Simulation summary

Compound; Case; Theory; Remark; Fermi contact coupling of 17O at the atom carrying the most spin, charge state +1 [MHz]
O interstitial near the amorphous SiO2/amorphous InGaZnO4 interface; 4.7 Å into amorphous InGaZnO4 from interface 1, bonded to 1 Ga + 1 In + 1 O at charge +2 and to 2 Ga + 2 In at charge -2; HSE06; "one site in one model; its depth differs with its charge; this method missed its lab check"; -50.1